With rev-vdW-DF2, we obtain for CH3CH(CH3)NC(CH3)NC(CH3)CH3 on θ-CuAl2(101), Al/Cu termination (remark: this method missed its lab check) an adsorption energy (negative if bound) of -2.26 eV and a formation energy (against CH4(g), NH3(g) and H2(g)) of 5.63 eV. With r2SCAN with HSE06 band edges, we obtain for Nb_Al in Al1 Ga3 P4 in P-43m (an ordered alloy) a zero phonon line (electron capture at charge +1) of 1.58 eV, a relaxation energy (electron capture at charge +1) of 0.11 eV and an emission width at 300 K (electron capture at charge +1) of 0.18 eV. With HSE06, we obtain for a vacancy of P in zinc-blende GaP in F-43m (net spin 0 μB at charge +1 and 1 μB at charge 0) (remark: one charge is never the lowest (negative U)) a mass-weighted displacement ΔQ between the charge states (+1/0) of 5.13 amu^½ Å and a largest displacement of an atom between the charge states (+1/0) of 0.36 Å. With HSE06 on r2SCAN geometries, we obtain for a metal with a share of the trapped electrons at interstitial H (charge -1; with two electrons trapped on metals) in amorphous indium gallium zinc oxide with an atomic ratio of In:Ga:Zn = 5:1:6 (remark: such values missed their lab check; a learned potential made the glass; most sites may ionize in a larger cell; some sites aren't minima in HSE06; most sites include a lasting rearrangement of the glass; most sites are probably less stable than at charge +1) a size of the quadrupole coupling C_Q of ⁶⁷Zn (mean over 12 sites where that is Zn) of 17.9 MHz, a size of the quadrupole coupling C_Q of ⁶⁷Zn (lowest of 12 sites where that is Zn) of 10.4 MHz, a size of the quadrupole coupling C_Q of ⁶⁷Zn (highest of 12 sites where that is Zn) of 24.2 MHz and a scatter (1σ) of the size of the quadrupole coupling C_Q of ⁶⁷Zn (over 12 sites where that is Zn) of 4.5 MHz.